Simulation summary

r2SCAN gives an O atom (bonded to 2 In and 1 Ga at 1.83 to 2.11 Å) in InGaZnO4 (amorphous) (quenched structure 1, no defects) (remark: such values missed their lab check; a learned potential made the glass) a ¹⁷O quadrupolar coupling constant C_Q of 5.63 MHz and an electric-field-gradient (EFG) asymmetry η of 0.47.